First-principles data

[HSE06 on r2SCAN geometries] a-InGaZnO4 obtained at a quenching rate of 3 K ps⁻¹, Ga atom (bonded to 5 O at 1.91 to 2.14 Å), quenched sample no. 3, free of defects (remark: such values missed their lab check; a learned potential made the glass): quadrupole coupling C_Q of ⁷¹Ga = -20.7 MHz
[HSE06 on r2SCAN geometries] amorphous Ga2O3, Ga atom (bonded to 5 O at 1.88 to 2.01 Å) (the 3rd highest in coupling of 3 such), defect-free, quenched sample 3 (remark: such values missed their lab check; a learned potential made the glass): quadrupole coupling C_Q of ⁷¹Ga = -12.9 MHz